Calculated properties

Task: estimate the PBEsol0 result for tetragonal Na2TlNbO4 (I-42m) ((001) biaxial strain, ε∥ = -3%, ε⊥ = 0).
Answer: theoretical band gap 5.07 eV